Calculated properties

Formula, Symmetry, Method, Result
lead tetrafluoride (PbF4), I4/mmm, r²SCAN with spin–orbit coupling, valence spin splitting 0.00 meV; valence spin splitting coefficient α 0.00 eV Å; conduction spin splitting 0.00 meV; conduction spin splitting coefficient α 0.00 eV Å
C18H13NO2, P-1, r²SCAN with spin–orbit coupling, valence spin splitting 0.00 meV; valence spin splitting coefficient α 0.00 eV Å; conduction spin splitting 0.00 meV; conduction spin splitting coefficient α 0.00 eV Å
B1 Ca1 N3 Sr2, P4/mmm, r²SCAN with spin–orbit coupling, valence spin splitting 0.00 meV; valence spin splitting coefficient α 0.00 eV Å; conduction spin splitting 0.00 meV; conduction spin splitting coefficient α 0.00 eV Å
C2 Li2 O6 Zn1, R-3, r²SCAN with spin–orbit coupling, valence spin splitting 0.00 meV; valence spin splitting coefficient α 0.00 eV Å; conduction spin splitting 0.00 meV; conduction spin splitting coefficient α 0.00 eV Å
Cl2 I1, P1, r²SCAN with spin–orbit coupling, valence spin splitting 87 meV; conduction spin splitting 110 meV; conduction spin splitting coefficient α 0.61 eV Å
BeC4O4·4H2O, Cmcm, r²SCAN with spin–orbit coupling, valence spin splitting 0.00 meV; valence spin splitting coefficient α 0.00 eV Å; conduction spin splitting 0.00 meV; conduction spin splitting coefficient α 0.00 eV Å
Al2 Cl1 I1 Se2, Cm, r²SCAN with spin–orbit coupling, valence spin splitting 0.00 meV; valence spin splitting coefficient α 0.11 eV Å; conduction spin splitting 2 meV
Cl6 K1 Rb3 Tl2, C2/m, r²SCAN with spin–orbit coupling, valence spin splitting 0.00 meV; valence spin splitting coefficient α 0.00 eV Å; conduction spin splitting 0.00 meV; conduction spin splitting coefficient α 0.00 eV Å
La7YAl8O24, Pm-3m, r²SCAN with spin–orbit coupling, valence spin splitting 0.00 meV; valence spin splitting coefficient α 0.00 eV Å; conduction spin splitting 0.00 meV; conduction spin splitting coefficient α 0.00 eV Å
BiInO3, Pna21, r²SCAN with spin–orbit coupling, valence spin splitting 0.00 meV; conduction spin splitting 29 meV
Rb2NaNbSe4, Fddd, r²SCAN with spin–orbit coupling, valence spin splitting 0.00 meV; valence spin splitting coefficient α 0.00 eV Å; conduction spin splitting 0.00 meV; conduction spin splitting coefficient α 0.00 eV Å
Ag2 Ce1 Rb2 Se4, C2/m, r²SCAN with spin–orbit coupling, valence spin splitting 0.00 meV; valence spin splitting coefficient α 0.00 eV Å; conduction spin splitting 0.00 meV; conduction spin splitting coefficient α 0.00 eV Å